{"compound": "β-Si3N4(0001) with Cl and NH coverages of 6.0 and 6.0 nm⁻²", "system": "etch step (*N)2(*NH)SiCl + HCl(g) → (*N)(*NH)SiCl2 + *NH (HCl breaking the Si-N back bond (to *N)), 1.50 nm² supercell", "method": "HSE06-D3(BJ)//r2SCAN+rVV10", "remark": "one edge is a state of the slab's back", "calculated band gap of the thin slab before the reaction step, including surface states [eV]": 4.97, "vacuum-referenced highest occupied eigenvalue of the slab prior to the step [eV]": -7.06, "E_LUMO (slab, before reaction, vs. vacuum) [eV]": -2.09}
{"compound": "α-cristobalite SiO2(101) with 4.9 single silanols per nm²", "system": "reaction O-Ti(OEt)3* + H → O-Ti(OEt)2* + EtOH (ligand's removal by a hydrogen atom; following O-H* + Ti(OEt)4 → O-Ti(OEt)3* + EtOH; the grafted Ti is bonded to one O of the surface), 1.63 nm² cell", "method": "HSE06-D3(BJ)//r2SCAN+rVV10", "calculated thin-slab band gap including surface states before the reaction [eV]": 5.83, "position of the slab's highest filled level on the vacuum scale prior to the reaction step [eV]": -7.62, "pre-reaction slab LUMO (vs. vacuum) [eV]": -1.79, "calculated thin-slab band gap with surface states for the activated complex [eV]": 2.78, "calculated thin-slab band gap including surface states after the reaction and removal of any gaseous product [eV]": 3.51, "position of the slab's highest filled level on the vacuum scale following the reaction and release of any volatile product [eV]": -4.78}
{"compound": "hydrogen-terminated germanium (111) with one Ge-H bond per top-layer atom", "system": "etch step (*Ge)Si(OH)3 + H2O(g) → *GeH + Si(OH)4(g) (H2O breaking the last Si-Ge back bond), 1.25 nm² supercell", "method": "r2SCAN+rVV10", "remark": "its k-points omit Γ, so the gap may be too wide", "calculated band gap of the thin slab before the reaction step, including surface states [eV]": 1.49, "calculated electronic band gap of the thin slab in the transition structure, with surface states included [eV]": 1.45, "calculated thin-slab band gap including surface states after the reaction step and removal of any gaseous product [eV]": 1.49}
{"compound": "Si(100)-2×1 fully terminated by H–Si–Si–H dimers", "system": "reaction Si-H* + Zr(NMe2)4 → Si-NMe2* + ZrH(NMe2)3 (ligand's swap with surface hydrogen), 1.18 nm² surface cell", "method": "HSE06-D3(BJ)//r2SCAN+rVV10", "remark": "its k-points omit Γ, so the gap may be too wide", "calculated thin-slab band gap including surface states before the reaction [eV]": 2.12, "position of the slab's highest filled level on the vacuum scale prior to the reaction step [eV]": -5.50, "pre-reaction slab LUMO (vs. vacuum) [eV]": -3.38, "calculated thin-slab band gap including surface states after the reaction and removal of any gaseous product [eV]": 2.05, "position of the slab's highest filled level on the vacuum scale following the reaction and release of any volatile product [eV]": -5.17, "E_LUMO − E_vac of the slab after reaction, with any gaseous byproduct removed [eV]": -3.12}